barium titanium oxide (BaTi₃O₇) [P-1, #2] | r²SCAN | theoretical density: 4.73 g/cc | E_coh: 6.62 eV atom⁻¹; vs lab value: BaTi3O7 (phase not stated): density 4.7 g/cm³ (given as specific gravity)
Ca₄ScGa₂AlO₁₀ [P2₁/c, #14], (20-1) surface | GGA-PBEsol | surface energy: 1.36 J/m²
barium aluminum silicide (BaAlSi) [P6₃/mmc, #194] | r²SCAN | compression modulus: 52 GPa
potassium barium iridium oxide (KBa₂IrO₆) [P2₁/c, #14] | r²SCAN | elastic shear modulus: 26 GPa | modulus of elasticity in tension: 69 GPa
lutetium iridium boride (LuIr₄B₄) [P2/c, #13], (10-1) surface | r²SCAN (remark: on (10−1), C next to Lu, H to Ir and Lu) | r2SCAN dissociative adsorption energy of CH₄ (adjacent fragments): 0.04 eV
wurtzite GaP [P6₃mc, #186] | GGA-PBEsol | theoretical density: 4.16 g/cc | formation energy with respect to competing phases: 8 meV/atom; vs lab value: GaP (F-43m): density 4.1297 g/cm³ (single crystal, 300 K)
lithium aluminum telluride (LiAl₅Te₈) [P-42m, #111] | r²SCAN | theoretical density: 4.34 g/cc | formation energy with respect to competing phases: 19 meV/atom | E_coh: 3.32 eV atom⁻¹
LiCuMgSiSe₄ [I-4, #82] | r²SCAN+rVV10 | net spin moment: 0.00 μB per atom
strontium nickel oxide (Sr₁₄Ni₇O₂₇) [Immm, #71], neutral oxygen vacancy | r²SCAN | net moment change per monovacancy (ΔM_vac): 0.36 Bohr magnetons
Mn3Rh2Ir2 [I4/mmm] | r²SCAN | volume: 13.6 Å³ per atom
indium selenide (In₁₅Se₁₄) [R-3, #148] | r²SCAN+rVV10 | volume: 30.8 Å³ per atom
rubidium lutetium scandium telluride (Rb₃Lu₂Sc₇Te₁₂) [C2/m, #12] | r²SCAN+rVV10 | compression modulus: 44 GPa
In₂Zr₆P₃S₆ [R-3, #148] | r²SCAN | E_f: -1.49 eV atom⁻¹
TlIn2F7 [Imm2], (011) surface, another cut | r²SCAN+rVV10 | surface energy: 0.52 J/m²
Bi₂OSe₂ [P4/nmm, #129] | HSE | calculated energy gap: 1.11 eV
TmTi31C32 [C2/m] | r²SCAN | elastic shear modulus: 184 GPa | modulus of elasticity in tension: 445 GPa
yttrium aluminum chromium fluoride (Y₂AlCr₂F₁₅) [R-3, #148] | r²SCAN | volume: 13.7 Å³ per atom
CsZr4N5 [R-3m] | r²SCAN | elastic shear modulus: 91 GPa | modulus of elasticity in tension: 229 GPa
barium palladium gallium silicide (Ba₂PdGaSi₂) [Pmm2, #25] | optB88-vdW | net spin moment: 0.00 μB per atom
NaHf8Cu4Si8As4Te2Se2Cl [I4/mmm] | r²SCAN+rVV10 | E_f: -0.84 eV atom⁻¹
rubidium scandium aluminum fluoride (Rb₃Sc₂AlF₁₂) [P3₁, #144] | r²SCAN | net spin moment: 0.00 μB per atom
CsBe₂ScAl₆V₂O₁₈ [R-3m, #166] | r²SCAN | theoretical density: 3.61 g/cc | formation energy with respect to competing phases: 40 meV/atom | E_coh: 6.22 eV atom⁻¹
manganese cobalt aluminum arsenide (Mn₂Co₄AlAs) [I4₁/amd, #141], double counting: fixed, kelvin: 600 | r²SCAN+DMFT at 600 K with a fixed double counting, paramagnetic | band gap of the paramagnetic state from DMFT: 0.0 eV | largest long-lived local moment along one axis in paramagnetic DMFT: 3.34 Bohr magnetons | largest equal-time local moment ⟨m_z²⟩^(1/2) from dynamical mean-field theory (DMFT): 3.54 Bohr magnetons
barium magnesium gallium nitride (BaMg₂Ga₂N₄) [P4/m, #83] | r²SCAN | E_f: -0.80 eV atom⁻¹
GeSi3H2Br2 [Pm] | HSE | calculated energy gap: 2.32 eV
CaMgBe2Te4 [I-4] | HSE | hole Fermi surface complexity factor (HSE06): 0.9 | minimum effective mass of holes over all directions at the HSE06 level: 0.45 m_0 | largest principal hole effective mass (HSE06): 0.96 m_0 | minimum same-k energy spacing between the topmost valence band and the next near the valence band maximum in HSE06: 0.15 eV | assured hole complexity factor calculated with the HSE06 hybrid functional: 0.9 | assured hole density-of-states effective mass (HSE06): 0.63 m_0
VSbO5 [P41212] | r²SCAN | E_f: -1.99 eV atom⁻¹
cobalt tin germanide (CoSnGe) [F-43m, #216] | r²SCAN | theoretical density: 8.13 g/cc | formation energy with respect to competing phases: 145 meV/atom | E_coh: 3.88 eV atom⁻¹ | electronic density of states at the Fermi level N(E_F): 0.48 per eV per atom
ruthenium aluminum antimonide (RuAlSb) [Cmce, #64], neutral aluminum vacancy, Al-rich | r²SCAN+rVV10 | defect formation energy: 1.35 eV
TlNdP₂S₇ [P2₁/c, #14] | the study of doping limits (r²SCAN+rVV10, against HSE06's band edges) | E_CBM − E_pin for n-type doping: 1.32 eV | p-type pinning energy relative to the VBM: 0.00 eV | higher of the two doping limits, each measured into the gap from its band edge: 1.32 eV
bismuth aluminum oxide (BiAlO₃) [I4/m, #87] | HSE | calculated energy gap: 3.11 eV
Al5Si18C20PN4 [Pm], (010) surface | r²SCAN | IP: 5.00 eV